First-principles data

O_i in a-Ga-Zn-O (Ga:Zn = 1:2), at a site where it rests at charge 0 as a peroxide ion, with O bonded to Ga at 1.94 Å, Ga at 1.94 Å, and O bonded to Zn at 2.05 Å, Zn at 2.06 Å / hybrid DFT (HSE06) (remark: a learned potential made the glass; not checked against measurements, and a related check on crystals missed; a single hole may be bound too weakly; one site in one model) / E_c − ε(1-/0): 1.33 eV / ε(1-/0) − E_v: 1.46 eV